First-principles data

Cl randomly substituted for Ir in IrAl (No. 221) (2.8 defects per 100 lattice sites, i.e. 6% of the Ir sublattice) was studied in DFT-PBEsol (remark: many defects may have changed form on relaxing), where its rms displacement u_rms of atoms from their lattice sites equals 0.13 angstrom and its largest principal strain against the perfect crystal at equal volume (in any cell, uncertain by up to 2 points) equals 0.8 %.